Ga1 O8 V3 (Cm, No. 8) (-1.2% uniaxial strain along [010]) was studied in DFT-HSE06, where its net spin moment equals 0.2 μB/atom.

Zn3HgS2Se2 (C2) was studied in Stillinger-Weber (force field), where its V/N equals 23 Å3/atom.

ScZrSnC (P63mc) was studied in DFT-PBEsol, where its compression modulus equals 119 GPa.

Be1 Cu2 Si1 Te4 (I-42m, No. 121) was studied in DFT-r2SCAN, where its m_h* (harmonic average over directions) equals 0.219 m_0.